| Formula | Symmetry | System | Functional | Remark | Surface energy [J/m2] |
|---|---|---|---|---|---|
| WC-type niobium nitride (11-20) | P-6m2, No. 187 | thickness t = 8.8 Å | DFT (PBE) | doubtful: it includes the strain energy of another functional's geometry | 2.90 |
| GeSi$_{5}$C$_{2}$ (11-20) | R3m, No. 160 | thickness t = 6.5 Å | DFT (PBEsol) | - | 0.94 |